Calculated properties

Experimentally, Al2O3 (sapphire, R-3c) has a size of the birefringence of 0.008 (single crystal, at 1053 nm). When post-perovskite aluminium oxide is calculated with an independent-particle absorption spectrum (r2SCAN, shifted to HSE06's gap), the spread of the onset of absorption between polarisations is 1.33 eV, the absorption coefficient at 589 nm is 0.00 per μm, the birefringence at 589 nm is 0.026 and the calculated height of the onset of absorption above the band gap is 0.06 eV. When KTaMoO6 [R3m] (gap: G0W0, wavelength: 285, thickness: 500) is calculated with r2SCAN with independent particles and G0W0's gap, the spread of the onset of absorption between polarisations is 0.28 eV, the absorption coefficient at 285 nm is 46.92 per μm, the limiting solar efficiency of a film 500 nm thick is 4.3 %, the electronic permittivity by independent particles is 5.32 and the Abbe number is 13.0. When GaMg<sub>4</sub>NaP<sub>4</sub> [C2/m, monoclinic] (gap: HSE06, wavelength: 589, thickness: 500) is calculated with r2SCAN with independent particles and HSE06's gap, the spread of the onset of absorption between polarisations is 0.77 eV, the absorption coefficient at 589 nm is 0.86 per μm, the limiting solar efficiency of a film 500 nm thick is 15.9 % and the electronic permittivity by independent particles is 7.76. We ran r2SCAN+rVV10 with independent particles and G0W0's gap on LiGeBr<sub>3</sub> [R-3, rhombohedral] (gap: G0W0, wavelength: 589, thickness: 500) and found that its spread of the onset of absorption between polarisations is 0.27 eV, its absorption coefficient at 589 nm is 0.00 per μm, its limiting solar efficiency of a film 500 nm thick is 0.0 %, its electronic permittivity by independent particles is 4.43 and its Abbe number is 20.5. We ran r2SCAN+rVV10 with independent particles and HSE06's gap on Cs4Br9Cl3 [Pm] (gap: HSE06, wavelength: 589, thickness: 500) and found that its spread of the onset of absorption between polarisations is 0.33 eV, its absorption coefficient at 589 nm is 0.00 per μm, its limiting solar efficiency of a film 500 nm thick is 1.4 %, its electronic permittivity by independent particles is 3.95 and its Abbe number is 10.5. We ran r2SCAN with independent particles and r2SCAN's gap on strontium perrhenate [P4/nnc, tetragonal] (gap: own, wavelength: 589, thickness: 500) and found that its spread of the onset of absorption between polarisations is 0.13 eV, its absorption coefficient at 589 nm is 0.00 per μm, its limiting solar efficiency of a film 500 nm thick is 0.0 %, its electronic permittivity by independent particles is 3.36 and its Abbe number is 20.3. When Mg6Al6Ge4S19 [Pm] (gap: HSE06, wavelength: 589, thickness: 500) is calculated with r2SCAN+rVV10 with independent particles and HSE06's gap, the spread of the onset of absorption between polarisations is 0.53 eV, the absorption coefficient at 589 nm is 0.00 per μm, the limiting solar efficiency of a film 500 nm thick is 6.5 % and the electronic permittivity by independent particles is 5.47. When Na4ZnPCl3 [P63/mmc] (gap: HSE06, wavelength: 589, thickness: 500) is calculated with r2SCAN with independent particles and HSE06's gap, the spread of the onset of absorption between polarisations is 2.54 eV, the absorption coefficient at 589 nm is 0.00 per μm, the limiting solar efficiency of a film 500 nm thick is 13.1 % and the electronic permittivity by independent particles is 3.92.